Simulation summary

Compound, Case, Method, Remark, Result
"OH/H-terminated Si(100)-(2×1) (one of each per dimer, all OH on the same side of the dimer row)", "surface O atom (bonded to 2 Si; 0.9 Å below the adsorbate-free surface's top heavy atom) beside reacted GeCl4 (split into Cl3Ge (on Si) and Cl (on Si)), surface coverage 0.85 nm⁻²", r2SCAN+rVV10, "the surface is metastable, as it has a lower form; includes a rearrangement of the slab; other products may be lower", O–Si bond length 1.65 angstrom
β-Si3N4(0001) surface with 6.0 OH and 6.0 NH groups per nm², "surface O atom (bonded to Si; accepting 3 H bonds from N; level with the adsorbate-free surface's top heavy atom) beside reacted Ta(NtBu)(NEt2)3 (turned into C16H40N4Ta (with H from the slab, with no bond to the surface)), surface coverage 0.67 nm⁻²", r2SCAN+rVV10, "the surface is metastable, as it has a lower form; other products may be lower", O–Si bond length 1.58 angstrom; minimum H···A hydrogen-bond distance with this atom as acceptor A and N as donor 1.55 angstrom
"(OH + H)/Si0.5Ge0.5(100) (Si–OH and Ge–H on each dimer, alternate sides of the row)", "surface O atom (bonded to Si, and to Zn of the adsorbate; level with the adsorbate-free surface's top heavy atom) beside the adsorbed product of the step O-H* + ZnEt2 → O-ZnEt* + C2H6, surface coverage 0.82 nm⁻²", r2SCAN+rVV10, one random arrangement of the alloy; the product may have lower forms, O–Si bond length 1.62 angstrom; surface–adsorbate O–Zn bond length 1.78 angstrom